- SnY5Se4 (I4/m), (100) face, 4.6-Å-thick slab: HISS (remark: doubtful) density of states within about 0.2 eV of the Fermi level 0.289 states/eV per atom
- YLaO2Te (I4mm), As incorporated on the Te sublattice, on 1 of 5 sublattice sites: r2SCAN net spin moment of the cell 1 μB
- Al3CuNi4 (P4/mmm): HSE06 calculated band gap 0.00 eV
- Eu2O2S (P-3m1), (11-20) face, 7.7-Å-thick slab: PBEsol (remark: doubtful: differences from other cells or methods may come from unequal k-meshes, smearings or other settings) largest spin moment on one atom 6.140 μB
- SnV4Ta3 (P4/mmm), neutral antisite vanadium on the Ta sublattice (site 1 of 3), 32-atom simulation cell, with respect to the elemental phases: PBEsol formation energy 0.12 eV
- Mg2Cu3Si (P63/mmc): HSE03 calculated band gap 0.00 eV
- NiZn3O4 (Cmmm): PBEsol (remark: not the ground state) net magnetic moment 0.25 μB/atom
- KCN4HO5 (Cc): vdW-DF2 calculated widest gap near the Fermi level 2.662 eV, calculated gap between filled and empty levels 2.662 eV
- Sc4As3Te (P6_3/mmc): PBEsol elastic constant C33 136.4 GPa, elastic constant C44 73.13 GPa, Poisson's ratio (Hill average) 0.238
- Pd4AgO8 (C2/m), (110) surface, 5.2 Å film: PBEsol surface energy 0.98 J/m2
- TlVF2 (R-3m), (11-20) face, 9.8-Å-thick slab: HSE06 density of states within about 0.2 eV of the Fermi level 0.122 states/eV per atom, spin polarisation near the Fermi level 16.07 %, largest spin moment on one atom 2.448 μB
- AlRuZr4C2 (P-6m2), (11-20) face, 4.9-Å-thick slab: r2SCAN density of states within about 0.2 eV of the Fermi level 0.807 states/eV per atom
- Hf3ZrTi2Ni2 (I4mm): PET-OMat-S (machine-learned potential) shear modulus (Hill average) 39.88 GPa, Young's modulus (Hill average) 107.5 GPa, highest zone-centre vibration of the computed cell 230.8 cm⁻¹, energy of mixing from Hf2TiNi and Zr2TiNi in the P4/mmm structure -0.738 meV/atom, Poisson's ratio (Hill average) 0.348, longitudinal speed of sound in a polycrystal 4.188 km/s
- MnGaGe (I4/mmm): rVV10+SOC density of states within about 0.2 eV of the Fermi level 0.543 states/eV per atom, largest spin moment on one atom 1.664 μB, largest orbital moment on one atom, in size 0.021 μB; vs expt.: MnGaGe (Cu2Sb type, P4/nmm): ordered moment = 1.66 μB (for Mn, M(I) site)
- B20 AlPt, Sn incorporated on the Pt sublattice, on 1 of 16 sublattice sites: SevenNet-0 (machine-learned potential) substitution energy 2.94 eV
- ScY2Te2 (P4/mbm), Hf incorporated on the Y sublattice, on 1 of 12 sublattice sites: HSE06 density of states within about 0.4 eV of the Fermi level 0.656 states/eV per atom